1. NbNiAl2 (P4/mmm), (110) surface plane, 8.0 Å film: PBEsol surface energy 2.0 J/m2
2. Mg2La3In (P4/mmm), (110) surface plane, 5.5 Å film: MACE-MPA-0 (machine-learned potential) surface energy 0.7 J/m2
3. Zr2Rh2Au (P4/mbm), (100) surface, 7.3 Å film: optB86b-vdW (remark: doubtful: it includes the strain energy of another functional's geometry) surface energy 2.1 J/m2
4. RbBi2Br7 (P-1), (100) surface plane, 14.7 Å film: HISS (remark: doubtful: it includes the strain energy of another functional's geometry) surface energy 0.1 J/m2
5. Y5RuCu4 (P4/mmm), (110) surface plane, 9.6 Å film: PET-OMAD-S (machine-learned potential) surface energy 1.1 J/m2
6. Sc2S3 (Fddd), (010) surface plane, 7.7 Å film: vdW-DF3-opt1 (remark: doubtful: it includes the strain energy of another functional's geometry) surface energy 0.7 J/m2
7. MgC2 (P4_2/mnm), (100) surface plane, 11.8 Å film: r2SCAN+rVV10 surface energy 1.3 J/m2
8. NaMn3O6 (C2/m), (010) surface plane, 12.6 Å film: r2SCAN (remark: doubtful: it includes the strain energy of another functional's geometry) surface energy 1.0 J/m2
9. YAsO (Imm2), (100) surface plane, 9.8 Å film: SevenNet-l3i5 (machine-learned potential) (remark: doubtful: the cell's symmetry or starting geometry may have kept it from a lower structure) surface energy 0.9 J/m2
10. BaTeS3 (Pnma), (001) surface plane, 11.0 Å film: HSE06 surface energy 0.2 J/m2
11. Ru5Ni2 (R-3m), (0001) surface plane, 14.8 Å film: PET-MAD-S 1.6 (machine-learned potential) surface energy 2.7 J/m2
12. Ca2MnN3 (P-1), (001) surface plane, 5.8 Å film: PBEsol surface energy 1.1 J/m2
13. HfTiMo2N4 (C2/m), (010) surface plane, 7.2 Å film: LDA (remark: doubtful: it includes the strain energy of another functional's geometry) surface energy 2.9 J/m2
14. PdSnS (P2_13), (001) surface plane, 12.2 Å film: PBEsol surface energy 0.8 J/m2
15. Al4PAs2Sb (I-42m), (100) surface, 8.6 Å film: PBEsol surface energy 1.1 J/m2
16. SrMoF6 (I4/m), (110) surface plane, 13.0 Å film: AM05 (remark: doubtful: it includes the strain energy of another functional's geometry) surface energy 0.3 J/m2